Computed values

- hexagonal CInMnTi [P6_3mc, No. 186]: r2SCAN meta-GGA calculated density 6.626 g cm⁻³, average nearest-neighbor distance 2.293 Å, lattice parameter a 3.120 Å, c-axis length 13.66 Å, mean bond length between the Mn site and its 3 nearest neighbours 2.095 Å
- PdAu6Al [P4/mmm]: DFT (PBEsol) calculated density 16.73 g cm⁻³, average nearest-neighbor distance 2.823 Å, lattice parameter a 4.068 Å, c-axis length 7.889 Å, mean bond length between the Pd site and its 12 nearest neighbours 2.862 Å